Calculated properties

| formula | space group | system | functional | remark | result |
|---|---|---|---|---|---|
| HCHO* → CH₂* + O* on Ir(111) | - | - | optB88-vdW//rev-vdW-DF2 | the same calculation in rev-vdW-DF2 missed its lab check | activation energy from the adsorbed reactant 0.95 eV; E_a,app (from the gas-phase reactant) -0.08 eV |
| InMe3 adsorbed on β-Si3N4(0001) with 6.0 NH2 and 6.0 NH per nm² | - | coverage 0.67 per nm², intact | r²SCAN+rVV10 | - | shortest bond from adsorbate In to surface N 2.37 Å; maximum adsorption-induced In–C bond length change 0.026 Å |
| gas-phase dissociative ionization e⁻ + HiPr-fmd → CH3CHNCHNHCH(CH3)2⁺ + CH3 + 2 e⁻ | - | parent molecule: N,N'-diisopropylformamidine | ωB97M-V//ωB97X-D3(BJ) | - | thermochemical threshold E_th(0 K) 8.74 eV |
| dissociative electron ionisation of an isolated SnFCl molecule giving neutral SnCl, F⁺ and 2 outgoing electrons | - | - | B2GP-PLYP-D3(BJ)//ωB97X-D3(BJ) | not checked against measurements | thermochemical threshold E_th(0 K) 22.43 eV |
| wurtzite beryllia | P6₃mc | Mo interstitial defect, under the most favourable growth conditions for the dopant, Δμ_Mo = 0 eV relative to the elemental phase | r²SCAN with HSE06 band edges | a lower state may be missing; an unsure finite-size correction; the guest may have taken a host atom's site; not checked against measurements | formation energy E_f of the defect with charge +5 for a Fermi level at the top of the valence band -2.86 eV; formation energy E_f of the defect with charge +4 for a Fermi level at the top of the valence band -2.11 eV |
| amorphous SiO₂ with 4.1 OH/nm² | - | tricarbonyl(trimethylenemethane)ruthenium adsorbed on a full inhibitor layer of methanesulfonic acid (bound by MeSO3H + OH* → CH3SO3* + H2O; 3.4 per nm²), at a gas pressure of 10 Pa, in a 1.45 nm² simulation cell | transition-state theory on rev-vdW-DF2//r²SCAN+rVV10 | not checked against measurements; one patch of a glass that a learned potential made; the slab has a lower form; with estimated vibrations | log10 of the equilibrium fractional coverage of the molecular (non-dissociated) precursor state at 250 °C, ignoring its reactions -9.3 |
| niobium metal | Im3̄m | suspended (100)-oriented film, 0.66 nm in thickness,, 4 atomic layers thick, [001] transport direction, T = 300 K | RPBE on rescaled r²SCAN geometries | not checked against measurements; functionals differ widely on its moments | Sharvin conductance per unit width 9.39 G₀/nm; Sharvin conductance per unit area 1.09 ×10¹⁵ S/m²; ballistic G/A as a fraction of the bulk value 0.575; ratio of electrical conductivity to that of the bulk for a common constant relaxation time 0.371; percentage of ballistic conductance carried by majority-spin electrons 56 % |
| In₂O₃ in the amorphous phase | - | O atom (of those within 4 Å) whose 1s level changes most at interstitial H (charge -1) | HSE06 ΔSCF on r²SCAN geometries | not checked against measurements; a learned potential made the glass; some sites include a lasting rearrangement of the glass; most sites probably have a lower form | O 1s ΔBE spread (1σ over 16 sites) 0.26 eV |
| V_O defect in the interface region of a-Al₂O₃ on a-InGaZnO₄ | - | 2.5 Å into the amorphous InGaZnO4 from interface 2, total charge +2, reaction: H in the O vacancy + H on a nearby anion → the vacancy + H2 | HISS + transition-state theory with a kT/h prefactor | one path at one site in one model; an end point may not be fully relaxed; the reactants have a lower arrangement; not checked against measurements | order of magnitude, log10(k/s⁻¹), of the forward rate with zero-point vibrational energy correction at 125 °C 0.1; order of magnitude, log10(k/s⁻¹), of the forward rate with zero-point vibrational energy correction at 400 °C 5.6 |
| amorphous oxide with a metal composition of In:Ga:Zn = 3:1:2 | - | In atom (bonded to 5 O; 3.52 Å from the defect) at an O vacancy holding one H (charge -1; as H on metal; the missing O was bonded to 3 In; nearest metals In at 1.5 Å, In at 2.2 Å, Ga at 2.5 Å, In at 2.7 Å and In at 3.5 Å) | DFT-r2SCAN | such values missed their lab check, which had only other elements; a learned potential made the glass; it may ionize in a larger cell; metals trap two of the electrons, and in HSE06 such forms are almost never as stable as charge +1; includes a lasting rearrangement of the glass | ¹¹⁵In quadrupolar coupling constant C_Q -171 MHz; electric field gradient asymmetry parameter 0.89 |
| reaction TaCp(CO)4(g) + 2 SiH3CH3(g) → TaSi2(s) + 7/3 CH3CCH(g) + 4 CO(g) + 23/6 H2(g) | - | - | optB88-vdW//rev-vdW-DF2 | this method missed its lab check, putting depositions too far uphill | ΔE_el for the reaction 7.28 eV; free energy of reaction, ΔG_r, at 200 °C and a partial pressure of 1 bar for each gas 2.01 eV; free energy of reaction, ΔG_r, at 300 °C and a partial pressure of 1 bar for each gas 1.03 eV; free energy of reaction, ΔG_r, at 400 °C and a partial pressure of 1 bar for each gas 0.06 eV |
| gas-phase PdO(OH) fragmenting into Pd(OH) and atomic oxygen | - | - | CCSD(T)//ωB97X-D3(BJ) | not checked against measurements | bond dissociation energy D_0 2.83 eV |
| bare W(110) | - | reaction 2 SiC4H11O3* → SiC4H10O3* + C4H10 + SiH2O3* at a full inhibitor layer of butyltrihydroxysilane (bound by Si(nBu)(OH)3 → SiC4H11O3* + ½ H2; 5.4 per nm²), 1.48 nm² cell | r²SCAN+rVV10 | this method missed its lab check on layers' densities and losses; other bonds change too | activation barrier 2.34 eV |
| low-density non-crystalline InGaZnO₄ (mass density 5.24 g/cm³) | - | O atom (bonded to 1 In and 2 Ga; 2.88 Å from the defect) at an O vacancy holding two H (charge +2; as one H on metal and a hydroxyl; the missing O was bonded to 2 In and 1 Ga; nearest metals Ga at 1.8 Å, In at 2.3 Å, In at 2.4 Å, Ga at 3.2 Å and In at 3.4 Å) | HSE06 on r²SCAN geometries | such values missed their lab check; a learned potential made the glass | ¹⁷O C_Q 5.07 MHz |
| Ru_2 cluster adsorbed on Pt(111) | - | lowest-lying isomer found, unreacted with the support | r²SCAN+rVV10 | this method missed its lab check; the program warned about an electronic state; its magnetic state differs between methods | energy per metal atom referenced to the bulk phase of the metal 1.74 eV; binding energy per atom relative to free atoms (positive = bound) 4.93 eV |
| self-trapped holes (a peroxide at charge +2) in amorphous In-Ga-Zn oxide (In:Ga:Zn = 1:1:4) | - | on atoms within a few Å of an O site at the top of the valence band, originally bonded to Zn at 1.87 Å, Zn at 1.94 Å, Zn at 1.96 Å, Fermi level at the conduction band minimum, against the perfect film | HSE06 (relaxed in HSE06) | a learned potential made the glass; not checked against measurements, and a related check on crystals missed; one site in one model; a lower form of another sort isn't counted | ΔE_f (charge +1) 1.98 eV |
| HF/H:4H-SiC(0001̄), with each top-layer C bonded to a single H | - | adsorbed as the whole molecule, 1.02 per square nanometre | r²SCAN+rVV10 | not checked against measurements | adsorption energy E_ads (negative = exothermic) -0.20 eV |
| the aqueous cleavage of the Si-N bond of Si(OH)3-N(SiH3)2 (a cluster model of silicon nitride) by NH3 | - | 3 further explicit waters, etchant at 1 mol/L, associative path | r²SCAN-D4/SMD//B3LYP-D4 | this method missed its lab check; ωB97M-V's Si-N barriers are far below those from measured etch rates | Gibbs free energy barrier at 25 °C (largest rise from the reactants or any preceding minimum) 107.4 kJ/mol; log10 of the reaction rate per bond in 1/s from the Eyring equation at 25 °C with 1 M etchant -6.0 |
| a Ge dangling bond (backed by three Ge) with N in place of the Ge near the interface of Al2O3 on Ge(001) | - | 0.3 Å into the Ge from interface 1, the upper (001) face of Ge against Al2O3 | TASK | one site in one model; shallow levels aren't counted | stable charge state at the Ge VBM 0.00 e; most stable charge state for a Fermi level at the Ge conduction-band edge -1 e |
| InGaZnO4 (R3m) with Hf on 6.25% of the In sites (7.7×10²⁰ cm⁻³) | - | crystal with Ga and Zn in separate layers, periodic array of neutral dopants, at the undoped r2SCAN lattice, site symmetry 3m, no spin-orbit coupling | TASK on r²SCAN geometries | the same calculation in HSE06 missed its lab check; another form is close in energy, and other methods may prefer it | calculated bandgap shift of the undoped host with the same number of added electrons and a uniform compensating background -0.023 eV; optical band gap widening (undoped host, same electron concentration, jellium background) 0.906 eV; optical effective mass for the same electron doping modelled by a uniform neutralising background instead of dopants 0.399 m₀; unscreened plasma energy E_p of the undoped host with an equal conduction-electron density on a uniform positive background 1.63 eV |
| hydroxylated m-ZrO₂(1̄11) at a bridging OH coverage of 4.5 nm⁻² | - | surface O atom (bonded to H and Zr, and to Ru of the adsorbate; 0.4 Å above the adsorbate-free surface's top heavy atom) beside intact adsorbed RuO4, coverage 0.75 × 10¹⁴ cm⁻² | HSE06 ΔSCF on r²SCAN+rVV10 geometries | its lab check passed, but had no case like this; a bond of the surface opens | O 1s XPS binding energy referred to the vacuum level of the surface before adsorption and calibrated to a single measured peak 536.14 eV; ΔE_B(O 1s) relative to the substrate line 1.51 eV |
| Ta-O bond breaking by OH⁻(aq) in Ta₂O₅ modeled as a TaO(OH)₂-OTaO(OH)₂ cluster | - | 1 M etchant, +3 explicit H2O, hydrolytic cleavage | PBE0-D3(BJ)/SMD//B3LYP-D4 | this method missed its lab check; the metal has fewer neighbors than in many solids, so may react far more easily than its film; the metal may hold too few waters; ωB97M-V's barriers on metals are below measured ones; forms with a further bridge, which can be much lower, were left out | Gibbs free energy barrier at 25 °C (largest rise from the reactants or any preceding minimum) 63.6 kJ/mol; log10 of the reaction rate per bond in 1/s from the Eyring equation at 25 °C with 1 M etchant 1.7 |
| rhodium silicide | P2₁3 | freestanding 0.86-nm-diameter nanowire oriented along the [110] direction, 30 atoms per unit cell, composition Rh₁₅Si₁₅ | RPBE on rescaled r²SCAN geometries | not checked against measurements | formation energy per atom relative to the parent bulk crystal at 0 K 0.634 eV per atom; excess energy per unit nominal surface area at 0 K 1.66 J/m² |
| cobalt monosilicide | P2₁3 | suspended (100)-oriented film, 0.66 nm in thickness,, thickness 12 atomic layers, each face terminated by Co and Si and cut 0.87 Å above the subsurface Co/Si layer, ordered H adatoms on the top face only, areal density 5.2 nm⁻² | DFT-r2SCAN | magnetic here, unlike the bulk, perhaps spuriously | relaxed d_1,2 (top layer = 1) 0.058 Å; relaxed d_2,3 (top layer = 1) 0.679 Å; relaxed d_3,4 (top layer = 1) 0.210 Å |